1. CaIr2GeSi [I4mm]: r2SCAN reflection dip wavelength λ_dip 430 nm, reflectivity at the dip 32 %
2. Sc4RuZnGa2 [R-3m]: r2SCAN reflection dip wavelength λ_dip 450 nm, reflectivity at the dip 46 %
3. Y4Ru3Pt [Pmmm]: r2SCAN reflection dip wavelength λ_dip 420 nm, reflectivity at the dip 36 %
4. ordered ZrCu2Ga0.5Al0.5 [P-3m1]: r2SCAN reflection dip wavelength λ_dip 400 nm, reflectivity at the dip 46 %
5. AgSeF6 [P312]: r2SCAN reflection dip wavelength λ_dip 510 nm, reflectivity at the dip 1 %
6. Ba4AuN [Cmcm]: r2SCAN reflection dip wavelength λ_dip 610 nm, reflectivity at the dip 22 %
7. Ta2AuAl [Pmmm]: r2SCAN reflection dip wavelength λ_dip 530 nm, reflectivity at the dip 50 %
8. Sc4Cu2AuZn [R-3m]: r2SCAN reflection dip wavelength λ_dip 480 nm, reflectivity at the dip 33 %
9. CrMnRhZn [F-43m]: r2SCAN reflection dip wavelength λ_dip 460 nm, reflectivity at the dip 41 %
10. CaMg4Pd15 [P4/mmm]: r2SCAN reflection dip wavelength λ_dip 620 nm, reflectivity at the dip 55 %
11. BaCu2Si [Pmmn]: r2SCAN reflection dip wavelength λ_dip 400 nm, reflectivity at the dip 37 %
12. TaRhIrGa [I-4m2]: r2SCAN reflection dip wavelength λ_dip 570 nm, reflectivity at the dip 50 %
13. Ca3Pt2Sb3 [Cmcm]: r2SCAN reflection dip wavelength λ_dip 550 nm, reflectivity at the dip 41 %
14. HfPSe [P4/nmm]: r²SCAN+rVV10 reflection dip wavelength λ_dip 510 nm, reflectivity at the dip 30 %
15. SrLaPt4 [F-43m]: r2SCAN reflection dip wavelength λ_dip 480 nm, reflectivity at the dip 42 %
16. γ-TiCu [P4/nmm]: r2SCAN reflection dip wavelength λ_dip 420 nm, reflectivity at the dip 45 %
17. Y2RuGa [P4/mmm]: r2SCAN reflection dip wavelength λ_dip 500 nm, reflectivity at the dip 46 %
18. Sr2NiCuAl4 [Amm2]: r2SCAN reflection dip wavelength λ_dip 620 nm, reflectivity at the dip 43 %
19. EuCoOS [P6_3mc]: r2SCAN reflection dip wavelength λ_dip 560 nm, reflectivity at the dip 12 %
20. Y2AgAu [Fm-3m]: r2SCAN reflection dip wavelength λ_dip 460 nm, reflectivity at the dip 25 %
21. BaPtIn3 [I4mm]: r2SCAN reflection dip wavelength λ_dip 440 nm, reflectivity at the dip 43 %
22. Hf4CuGaC2 [P-6m2]: r2SCAN reflection dip wavelength λ_dip 530 nm, reflectivity at the dip 34 %
23. m = 4 monophosphate tungsten bronze W2O4(PO4): r²SCAN+U reflection dip wavelength λ_dip 480 nm, reflectivity at the dip 4 %
24. Hf2CoCu [Fm-3m]: r2SCAN reflection dip wavelength λ_dip 390 nm, reflectivity at the dip 40 %